Calculated properties

compound; symmetry; case; functional; result
LaUO4; I41/amd; -; r2SCAN; net spin moment 0.17 μB per atom
HfAsSe; Immm, orthorhombic; -; r2SCAN+rVV10; "shear modulus 75 GPa; elastic modulus (E) 184 GPa"
BaCa7Sn16O40; Cm, monoclinic; without spin polarization; HSE06; formation enthalpy -1.96 eV per atom
Mn4FeGe(0001) surface; P-6m2, hexagonal; slab: large; r2SCAN; "ΔE_H* (r2SCAN) -0.26 eV; ΔE_Cl* (r2SCAN) -1.78 eV; E_ads(H) − E_ads(Cl) (r2SCAN) 1.51 eV"